Simulation summary

monoclinic HfO₂ (P2₁/c), carbon-hydrogen pair (C_O–Hᵢ), charge +3, on the O site with 3 Hf at 2.04 to 2.14 Å, atom: O with 1 C at 1.46 Å and 3 Hf at 2.20 to 2.32 Å, 1.5 Å from the defect
functional: PBEsol ΔSCF on r²SCAN geometries
remark: such values missed their lab check
core-level O 1s binding-energy shift (relative to the same site in the perfect crystal): 2.50 eV
core-level O 1s binding-energy shift (relative to the mean over O's sites in the perfect crystal): 2.73 eV

bare Ir(111) slab, O atom (bonded to Mo, and to Ir of the surface) of intact adsorbed MoOCl4, adsorbed at a surface density of 0.98 × 10¹⁴ per cm²
functional: r²SCAN ΔSCF on r²SCAN+rVV10 geometries
remark: not checked against measurements; partly dissociated, with a bond stretched by over 18%; at best metastable, as a reacted form is lower
core-level O 1s binding-energy shift (relative to O bonded to Mo in gaseous MoOCl4, after adding the adsorbate-free surface's work function): -3.44 eV
initial-state part of the O 1s shift (relative to O bonded to Mo in gaseous MoOCl4, after adding the adsorbate-free surface's work function): -0.63 eV
final-state (screening) part of the O 1s shift (relative to O bonded to Mo in gaseous MoOCl4, after adding the adsorbate-free surface's work function): -2.81 eV

bare (110) face of NiAl, O atom (bonded to 2 Al and Ni of the surface) of adsorbed atomic O, adsorbed at a surface density of 1.08 × 10¹⁴ per cm²
functional: PBEsol ΔSCF on r²SCAN+rVV10 geometries
remark: not checked against measurements
core-level O 1s binding-energy shift (relative to O bonded to 2 H in gaseous H2O, after adding the adsorbate-free surface's work function): -5.16 eV

amorphous form of InGaZnO₄, O atom (neighbours Ga at 1.94 Å (which has 4 O), Zn at 1.98 Å (5 O), In at 2.16 Å (6 O), In at 2.17 Å (6 O); 2.43 Å from the defect) at interstitial H (charge -1; as H on metal; nearest metals Ga at 1.6 Å, Zn at 1.8 Å, Ga at 2.9 Å, In at 3.0 Å and Ga at 3.2 Å)
functional: LAK ΔSCF on r²SCAN geometries
remark: not checked against measurements; a learned potential made the glass; usually not the lowest form at this charge; without the cell's charged background, about 0.2 eV higher per unit of positive charge
core-level O 1s binding-energy shift (relative to its element's mean in the defect-free film): -0.13 eV

amorphous Al₂O₃ on the (2̄01) surface of β-Ga₂O₃, O atom (bonded to 3 Al at 1.74 to 1.90 Å; 2.6 Å from the defect's centre; 4.7 Å into the amorphous Al2O3 from the interface) at an O vacancy (charge +2; 5.4 Å into the amorphous Al2O3 from the interface) in a stack
functional: PBEsol ΔSCF on HSE06 geometries
remark: atoms' shifts narrowly missed their lab check; one small model of the interface; the glass has partly ordered; includes a wider rearrangement of the stack; atoms move off their sites
core-level O 1s binding-energy shift (relative to the same atom without the defect): 0.63 eV
initial-state part of the O 1s shift (relative to the same atom without the defect): 0.27 eV
final-state (screening) part of the O 1s shift (relative to the same atom without the defect): 0.36 eV

HfO2/SiO2 on Si(001) (model 2), O atom (bonded to 5 Hf at 2.11 to 2.82 Å; 3.6 Å into the amorphous HfO2 from the SiO2/HfO2 interface nearest the channel's lower face) in a stack
functional: r²SCAN ΔSCF on HSE06 geometries
remark: atoms' shifts narrowly missed their lab check; one small model of the interface; includes this model's interface dipole
core-level O 1s binding-energy shift (relative to the mean line inside the amorphous SiO2 on the channel's upper face): -2.37 eV

non-crystalline In–Ga–Zn oxide with [In]:[Ga]:[Zn] = 2:1:1, O atom (neighbours In at 2.03 Å (which has 6 O), In at 2.06 Å (5 O), In at 2.16 Å (6 O)), defect-free quenched configuration #4
functional: r²SCAN ΔSCF
remark: not checked against measurements; a learned potential made the glass
core-level O 1s binding-energy shift (relative to its element's mean in the defect-free film): -0.42 eV

non-crystalline In–Ga–Zn oxide with [In]:[Ga]:[Zn] = 1:2:1, O atom (neighbours Ga at 1.82 Å (which has 4 O), Zn at 1.97 Å (4 O), In at 2.15 Å (6 O); 2.62 Å from the defect) at an O vacancy holding one H (charge -1; as H on metal; the missing O was bonded to 1 In, 1 Ga and 1 Zn; nearest metals In at 2.0 Å, Zn at 2.1 Å, Ga at 2.6 Å, Ga at 3.2 Å and Zn at 3.5 Å)
functional: LAK ΔSCF on r²SCAN geometries
remark: not checked against measurements; a learned potential made the glass; metals trap two of the electrons, and in HSE06 such forms are almost never as stable as charge +1; includes a lasting rearrangement of the glass; without the cell's charged background, about 0.2 eV higher per unit of positive charge
core-level O 1s binding-energy shift (relative to its element's mean in the defect-free film): -0.10 eV

non-crystalline In–Ga–Zn oxide with [In]:[Ga]:[Zn] = 3:1:1, O atom (of a hydroxyl; neighbours In at 2.12 Å (which has 5 O), In at 2.31 Å (6 O); H at 0.979 Å; 0.98 Å from the defect) at interstitial H (charge +1; as a hydroxyl; nearest metals In at 2.5 Å, Ga at 2.6 Å, In at 2.7 Å, In at 2.7 Å and In at 2.8 Å)
functional: r²SCAN ΔSCF
remark: a learned potential made the glass; without the cell's charged background, about 0.2 eV higher per unit of positive charge
core-level O 1s binding-energy shift (relative to its element's mean in the defect-free film): 1.42 eV

non-crystalline In–Ga–Zn oxide with [In]:[Ga]:[Zn] = 1:1:4, O atom (neighbours Ga at 1.86 Å (which has 4 O), Zn at 1.97 Å (4 O), In at 2.06 Å (5 O)), defect-free quenched configuration #1
functional: LAK ΔSCF on r²SCAN geometries
remark: not checked against measurements; a learned potential made the glass
core-level O 1s binding-energy shift (relative to its element's mean in the defect-free film): 0.07 eV

a-GaZnO (Ga:Zn = 5:1), O atom (neighbours Ga at 1.83 Å (which has 5 O), Ga at 1.90 Å (4 O), Zn at 1.99 Å (4 O); 1.79 Å from the defect) at an O vacancy holding one H (charge -1; as H on metal; the missing O was bonded to 2 Ga and 2 Zn; nearest metals Ga at 1.4 Å, Ga at 1.7 Å, Ga at 2.1 Å, Ga at 3.0 Å and Ga at 3.6 Å)
functional: LAK ΔSCF on r²SCAN geometries
remark: not checked against measurements; a learned potential made the glass; metals trap two of the electrons, and in HSE06 such forms are almost never as stable as charge +1; without the cell's charged background, about 0.2 eV higher per unit of positive charge
core-level O 1s binding-energy shift (relative to its element's mean in the defect-free film): -1.19 eV

Ge-I, oxygen-oxygen pair (Oᵢ–Oᵢ), at the measured lattice, charge 0, atom: O with 2 Ge at 1.79 to 1.82 Å, part of the defect
functional: HSE06 ΔSCF on r²SCAN geometries
remark: such values missed their lab check; one k-point can split like atoms by about 0.3 eV
core-level O 1s binding-energy shift (relative to interstitial O at charge 0): 0.00 eV

a-InGaO (In:Ga = 1:2), O atom (neighbours In at 2.08 Å (which has 6 O), In at 2.17 Å (6 O), In at 2.17 Å (5 O), In at 2.63 Å (5 O); 2.7 Å from the defect) at interstitial H (charge -1; as H on metal; nearest metals In at 1.8 Å, In at 2.0 Å, Ga at 2.8 Å, In at 3.0 Å and In at 3.6 Å)
functional: LAK ΔSCF on r²SCAN geometries
remark: not checked against measurements; a learned potential made the glass; usually not the lowest form at this charge; includes a lasting rearrangement of the glass; without the cell's charged background, about 0.2 eV higher per unit of positive charge
core-level O 1s binding-energy shift (relative to its element's mean in the defect-free film): -0.98 eV

amorphous Al2O3 with 7.2 F per nm², O atom (bonded to C, and to Al of the surface) of intact adsorbed CoCp(CO)2, coverage 0.90 per nm²
functional: r²SCAN ΔSCF on r²SCAN+rVV10 geometries
remark: not checked against measurements; one small patch, and a learned potential made the glass; the surface is metastable, as it has a lower form; a bond of the surface opens
core-level O 1s binding-energy shift (relative to O bonded to C in gaseous CoCp(CO)2): 1.10 eV
initial-state part of the O 1s shift (relative to O bonded to C in gaseous CoCp(CO)2): 1.90 eV
final-state (screening) part of the O 1s shift (relative to O bonded to C in gaseous CoCp(CO)2): -0.80 eV

α-quartz SiO2 (P3221), B on Si's site next to interstitial H, charge 0, atom: O with 2 Si at 1.63 Å, 2.3 Å from the defect
functional: r²SCAN ΔSCF
remark: such values missed their lab check
core-level O 1s binding-energy shift (relative to the perfect crystal): 0.21 eV
initial-state part of the O 1s shift (relative to the perfect crystal): 0.30 eV
final-state (screening) part of the O 1s shift (relative to the perfect crystal): -0.09 eV

bare RuAl(110), O atom (bonded to S, and to Al of the surface) of intact adsorbed SO2, coverage 1.00 per nm²
functional: r²SCAN ΔSCF on r²SCAN+rVV10 geometries
remark: not checked against measurements
core-level O 1s binding-energy shift (relative to O bonded to S in gaseous SO2, after adding the adsorbate-free surface's work function): -4.94 eV
initial-state part of the O 1s shift (relative to O bonded to S in gaseous SO2, after adding the adsorbate-free surface's work function): -1.08 eV
final-state (screening) part of the O 1s shift (relative to O bonded to S in gaseous SO2, after adding the adsorbate-free surface's work function): -3.86 eV